Calculated properties

Crystal & Symmetry & Functional & Remark & Result \\
\hline
Cd$_{2}$Se$_{3}$TeZn$_{2}$ & R3m & r²SCAN & - & lattice constant a 4.249 Å; c-axis lattice parameter 41.80 Å; ρ 5.489 g/cm3; mean distance to the closest neighbouring atom 2.565 Å \\
In3AlN3P & P3m1 & vdW-DF-cx & doubtful: it includes the strain energy of another functional's geometry & formation enthalpy -0.28 eV/atom \\
Cl$_{6}$GaIn$_{2}$Na & R-3 & PET-MAD-S 1.6 (machine-learned potential) & - & atomic volume 26.1 Å^3/atom \\
Rb2Li2OBr2 & I4/mmm & r²SCAN & - & m$_{e}$* 0.40 m_0 \\
Cd$_{3}$O$_{5}$Sr$_{2}$ & Cmmm & HSE06 & doubtful & calculated E$_{gap}$ 0.55 eV \\
CaIr$_{2}$Zr & P4/mmm & LDA & doubtful & density of states N(E) averaged over approximately E$_{F}$ ± 0.2 eV 0.397 states/eV per atom; average v$_{F}$ 5.043 10⁵ m/s \\
NiPt$_{2}$Ti & I4/mmm & PBEsol & - & atomic volume 13.8 Å^3/atom \\
Al$_{3}$As$_{4}$In$_{3}$Sb$_{2}$ & P3m1 & MS0 & - & atomic volume 27.9 Å^3/atom \\